Simulation summary

[RPBE//rev-vdW-DF2] reaction MoO2Cl2(g) + 9 SiH2I2(g) → MoSi2(s) + 2 SiI3OH(g) + 4 SiHI3(g) + SiCl2(g) + 6 H2(g) (remark: this method missed its lab check, putting depositions too far uphill): ΔE_elec of reaction = -1.76 eV, Gibbs free energy of reaction at 200 °C and 1 bar partial pressure of each gas = -2.92 eV, Gibbs free energy of reaction at 300 °C and 1 bar partial pressure of each gas = -3.16 eV, Gibbs free energy of reaction at 400 °C and 1 bar partial pressure of each gas = -3.42 eV
[RPBE//rev-vdW-DF2] the reaction 1/2 [Cu(Me-amd)]2(g) + 1/2 Al(CH3)3(g) → Cu(s) + 1/2 Al(Me-amd)(CH3)2(g) + 1/2 HMe-amd(g) + 1/4 C2H4(g), HMe-amd: N,N'-dimethylacetamidine, Me-amd: N,N'-dimethylacetamidinate (remark: this method missed its lab check, putting depositions too far uphill): ΔE_elec of reaction = -0.98 eV, Gibbs free energy of reaction at 200 °C and 1 bar partial pressure of each gas = -1.18 eV, Gibbs free energy of reaction at 300 °C and 1 bar partial pressure of each gas = -1.23 eV, Gibbs free energy of reaction at 400 °C and 1 bar partial pressure of each gas = -1.27 eV
[rev-vdW-DF2] reaction CoH(PF3)4(g) + (CH3)3CNH2(g) → Co(s) + 4 PF3(g) + 1/4 C2H4(g) + HCN(g) + 5/2 CH4(g) (remark: this method missed its lab check, putting depositions too far uphill): ΔE_elec of reaction = 3.29 eV, Gibbs free energy of reaction at 200 °C and 1 bar partial pressure of each gas = -1.46 eV, Gibbs free energy of reaction at 300 °C and 1 bar partial pressure of each gas = -2.35 eV, Gibbs free energy of reaction at 400 °C and 1 bar partial pressure of each gas = -3.22 eV
[rev-vdW-DF2] reaction CoCp2(g) + 2 SiH3CH3(g) → CoSi2(s) + 6 C2H2(g) + 5 H2(g) (remark: this method missed its lab check, putting depositions too far uphill): ΔE_elec of reaction = 12.37 eV, Gibbs free energy of reaction at 200 °C and 1 bar partial pressure of each gas = 6.13 eV, Gibbs free energy of reaction at 300 °C and 1 bar partial pressure of each gas = 5.03 eV, Gibbs free energy of reaction at 400 °C and 1 bar partial pressure of each gas = 3.90 eV
[r²SCAN+rVV10//rev-vdW-DF2] reaction Ni(iPr-amd)2(g) + 2 SiH4(g) → NiSi2(s) + 2 CH3CH(CH3)NCHCH3(g) + 2 CH3CHCH2(g) + H2(g) + 2 NH3(g), iPr-amd: N,N'-diisopropylacetamidinate (remark: this method missed its lab check, putting depositions too far uphill): ΔE_elec of reaction = -1.69 eV, Gibbs free energy of reaction at 200 °C and 1 bar partial pressure of each gas = -4.81 eV, Gibbs free energy of reaction at 300 °C and 1 bar partial pressure of each gas = -5.48 eV, Gibbs free energy of reaction at 400 °C and 1 bar partial pressure of each gas = -6.15 eV
[RPBE//rev-vdW-DF2] reaction Ni(EtCp)2(g) + 28 O3(g) → Ni(s) + 14 CO2(g) + 9 H2(g) + 28 O2(g) (remark: this method missed its lab check, putting depositions too far uphill): ΔE_elec of reaction = -96.29 eV, Gibbs free energy of reaction at 200 °C and 1 bar partial pressure of each gas = -111.47 eV, Gibbs free energy of reaction at 300 °C and 1 bar partial pressure of each gas = -114.41 eV, Gibbs free energy of reaction at 400 °C and 1 bar partial pressure of each gas = -117.31 eV
[RPBE//rev-vdW-DF2] reaction Ru(cymene)(chd)(g) + 2/3 O3(g) → Ru(s) + cyclo[C(C(CH2)(CH3))CHCHC(CH3)CHCH](g) + C6H6(g) + 2 H2O(g), chd: 1,3-cyclohexadiene, cymene: p-cymene (remark: this method missed its lab check, putting depositions too far uphill): ΔE_elec of reaction = -5.80 eV, Gibbs free energy of reaction at 200 °C and 1 bar partial pressure of each gas = -7.76 eV, Gibbs free energy of reaction at 300 °C and 1 bar partial pressure of each gas = -8.15 eV, Gibbs free energy of reaction at 400 °C and 1 bar partial pressure of each gas = -8.53 eV
[rev-vdW-DF2] reaction Cu(hfac)(vtms)(g) + 2 Al(CH3)3(g) + 2 H2(g) → CuAl(s) + Al(hfac)(CH3)2(g) + vtms(g) + 4 CH4(g), hfac: hexafluoroacetylacetonate, vtms: vinyltrimethylsilane, SiC5H12 (remark: this method missed its lab check, putting depositions too far uphill): ΔE_elec of reaction = -5.08 eV, Gibbs free energy of reaction at 200 °C and 1 bar partial pressure of each gas = -5.03 eV, Gibbs free energy of reaction at 300 °C and 1 bar partial pressure of each gas = -5.09 eV, Gibbs free energy of reaction at 400 °C and 1 bar partial pressure of each gas = -5.14 eV